Rh-Co-Zn-Sn compound RhCoZnSn (F$\bar{4}$3m)
functional: SCAN+rVV10
remark: doubtful
formation energy from the elements: -0.25 eV per atom